TaPdZn2 [P4/mmm], (110) surface, 10.1 Å film by HSE12 -> theoretical bandgap energy 0.00 eV
MgGa5 [C2/m], (100) surface, 9.1 Å film by DFT-PBEsol -> ⟨d_NN⟩ 2.725 Å, film thickness (nucleus to nucleus) 7.138 Å, shortest interatomic distance 2.654 Å